According to r²SCAN, the Σ5 (210)[001] symmetric tilt grain boundary in fcc Cu (pulled along its normal at 0 K with the lateral lattice held, 30-site bicrystal 3.6 Å across at its narrowest with boundaries 12 Å apart, 520 eV cutoff, strain counted from the clean bicrystal's length) has a distance between the Cu-Cu neighbours that the load stretches most (at 0% strain) of 2.66 Å and a maximum void radius under 0% tensile strain, atomic radii not subtracted of 2.0 angstrom.